hybrid DFT (HSE06) predicts that Ti₄CrGa₃ (I4/mmm) has a mean density of states in a window of roughly ±0.2 eV centred on E_F of 0.501 states/eV per atom.
DFT (PBEsol) gives the (110) face of ScZr₄N₅ (I4/m) (20.3 Å film) a mean density of states in a window of roughly ±0.2 eV centred on E_F of 0.280 states/eV per atom.
MS-PBEl gives the (110) face of Ru₄IrNiAl₄ (P4mm) (8.3 Å film) a mean density of states in a window of roughly ±0.2 eV centred on E_F of 0.942 states/eV per atom.
DFT (PBEsol) predicts that a (010) surface slab of PdNi₂P (about 8 Å thick (on the ordered crystal's own axes), with Rh for the outermost Pd) has a mean density of states in a window of roughly ±0.2 eV centred on E_F of 0.733 states/eV per atom.
SG4 predicts that Rh₃Cu₇ (C2/m) has a mean density of states in a window of roughly ±0.2 eV centred on E_F of 0.962 states/eV per atom.
HSEsol predicts that the (112̄0) face of Ru₂CoCu (P6̄m2) (3.9 Å film) has a mean density of states in a window of roughly ±0.2 eV centred on E_F of 0.346 states/eV per atom, a spin polarisation near the Fermi level of -13.48 % and a maximum atom-resolved spin moment of 2.254 μB.
r²SCAN+D3(BJ) gives the (110) surface of Ti2InGa (P4/mmm) (8.1 Å film) a mean density of states in a window of roughly ±0.2 eV centred on E_F of 0.990 states/eV per atom.
DFT (r2SCAN) predicts that the (110) face of ScIrCoGa (F4̄3m) (8.6 Å film) (remark: doubtful: the cells may be in different spin or electronic states, so their differences needn't come from the stated change) has a mean density of states in a window of roughly ±0.2 eV centred on E_F of 0.651 states/eV per atom.